monoclinic Ga4Al4N7P [#6], aluminum-site silicon (Si_Al) (site 1 of 4), substitution level 1/8 / r2SCAN+SOC (remark: doubtful: it includes the strain energy of another functional's geometry) / substitution energy: 2.12 eV